CsRb3Au2Bi2 [Pm] by DFT-r2SCAN => electron effective mass 0.24 mₑ
AgHg2InTe4 [I-42m] by DFT (LDA) => volume 32.8 A^3/atom